Computed values

formula & space group & case & theory & remark & result \\
\hline
MoW$_2$S$_6$ & - & 2D sheet, +0.5% biaxial strain in its plane & DFT-PBE & - & hole conductivity effective mass (directional harmonic mean) 2.112 m₀; strain energy E$_s$ 0.805 meV atom⁻¹; mean in-plane stress (σ$_{xx}$ + σ$_{yy}$)/2 (negative in compression) 0.869 N/m \\
WMo3Se8 & Pmm2 & +1.5% biaxial strain in the (010) plane & r²SCAN+rVV10 & - & hole conductivity effective mass (directional harmonic mean) 0.830 m₀ \\
PbSnNa$_2$I$_6$ & P4/m & - & optB88-vdW & - & hole conductivity effective mass (directional harmonic mean) 0.205 m₀ \\
In$_2$PI & P$\bar{6}$m2 & - & LDA (VWN) & - & hole conductivity effective mass (directional harmonic mean) 5.076 m₀ \\
SnAg$_2$Cl$_6$ & Fm$\bar{3}$m & - & DFT-PBE & doubtful & hole conductivity effective mass (directional harmonic mean) 1.450 m₀ \\
SnTi$_2$Ca$_3$O$_9$ & Cm & - & DFT-PBE & doubtful & hole conductivity effective mass (directional harmonic mean) 1.562 m₀ \\
Ta$_2$MgO$_6$ & P4$_2$/mnm & +1.6% uniaxial strain along [001], other dimensions held & DFT-PBEsol & - & hole conductivity effective mass (directional harmonic mean) 1.944 m₀; strain energy E$_s$ 3.233 meV atom⁻¹; σ (uniaxial, tension positive) 6.057 GPa \\
In3GaSe3S & P3m1 & - & r²SCAN+D3(BJ) & - & hole conductivity effective mass (directional harmonic mean) 0.270 m₀ \\